Calculated properties

According to r²SCAN, Ba$_{2}$AlIn$_{3}$O$_{8}$ (space group P3, no. 143) has a density of 5.068 g/cm³, a mean distance to the nearest neighbour of 2.047 Å, a lattice constant a of 5.603 Å, a lattice constant c of 9.327 Å, a mean distance from Al to its 4 nearest neighbours of 1.763 Å and a mean distance from In to its 4 nearest neighbours of 2.032 Å.
At the r²SCAN level, CdZn$_{2}$Te$_{3}$ (space group Cmc2$_{1}$, no. 36) shows a density of 5.639 g/cm³, a mean distance to the nearest neighbour of 2.676 Å, a lattice constant a of 4.407 Å, a lattice constant b of 23.04 Å, a lattice constant c of 7.261 Å and a mean distance from the Te site to its 4 nearest neighbours of 2.714 Å.
At the rVV10 level, Zr2VSe3Te3 (space group P3m1) shows a density of 5.814 g/cm³, a mean distance to the nearest neighbour of 2.755 Å, a lattice constant a of 3.820 Å, a lattice constant c of 19.28 Å and a mean distance from the V site to its 6 nearest neighbours of 2.761 Å.
At the r²SCAN level, ordered Sc$_{2}$Te$_{2.5}$S$_{0.5}$ (space group P$\bar{1}$, no. 2) shows a density of 4.974 g/cm³, a mean distance to the nearest neighbour of 2.755 Å, a lattice constant a of 6.945 Å, a lattice constant b of 7.006 Å, a lattice constant c of 7.043 Å and a mean distance from S to its 4 nearest neighbours of 2.655 Å.